Calculated properties

BiGaO3 (Pcca), (010) surface by band alignment in G0W0 (on r2SCAN's bands) (remark: about 1.7 eV more on a face of like energy) -> G0W0 ionization potential of the most stable surface 5.87 eV, one-shot GW electron affinity at the most stable facet 2.39 eV
Hf<sub>16</sub>CuBa<sub>15</sub>O<sub>48</sub> (I4mm) by r2SCAN0 (remark: the magnetic order is undecided) -> largest site-resolved magnetic moment 0.73 Bohr magnetons, magnetization 0.01 T
Ti3NbAl2C2 (P3m1), (0001) surface by LDA -> surface formation energy 2.19 J m-2
SnAg<sub>4</sub>Se<sub>5</sub> (P2<sub>1</sub>/c) by RPBE (remark: relaxed again to an a axis 12% longer than its try's) -> DFT-RPBE adsorption energy E<sub>ads</sub> of H -0.22 eV
Al<sub>4</sub>Fe<sub>3</sub> (I4/mmm) by r²SCAN -> D<sub>calc</sub> 5.14 g/cm^3, energy relative to competing phases 55 meV/atom, E<sub>coh</sub> 4.25 eV per atom, D(E<sub>F</sub>) 0.38 per eV per atom
Ag<sub>2</sub>SrSiS<sub>4</sub> (I-42m) by r²SCAN -> calculated smallest direct gap 1.80 eV
MoSeS (P-3m1), Ge on S's site by r2SCAN+rVV10, against HSE06's band edges -> acceptor ionization energy ΔE<sub>A</sub> from the valence band edge 0.59 eV, depth ΔE of the deepest defect level from the closer of E<sub>c</sub> and E<sub>v</sub> 0.59 eV, defect emission peak energy 0.63 eV, classical capture barrier height in the configuration coordinate diagram 1.42 eV
Al<sub>5</sub>Pd<sub>6</sub> (Immm) by r²SCAN -> D<sub>calc</sub> 7.88 g/cm^3, energy relative to competing phases 75 meV/atom, E<sub>coh</sub> 4.69 eV per atom, D(E<sub>F</sub>) 0.33 per eV per atom
Mn<sub>12</sub>Ge<sub>5</sub> (R32) by r²SCAN (remark: the magnetic order is undecided) -> largest site-resolved magnetic moment 3.72 Bohr magnetons, magnetization 0.65 T, Fermi-level spin polarization magnitude 19 %, energetic preference for ferromagnetism over the lowest-lying alternative ordering -80 meV per magnetic atom
ordered InAs<sub>0.75</sub>P<sub>0.25</sub> (Pmm2) by r²SCAN -> D<sub>calc</sub> 5.34 g/cm^3, energy relative to competing phases 3 meV/atom, E<sub>coh</sub> 3.08 eV per atom
Y2Cu2Pb (P4/mbm), (201) surface by r²SCAN -> r2SCAN E<sub>ads</sub>(H<sub>2</sub>O, molecular) -0.95 eV
TiSc<sub>4</sub>N<sub>5</sub> (Immm) by r²SCAN -> atomic volume 10.9 Å3/atom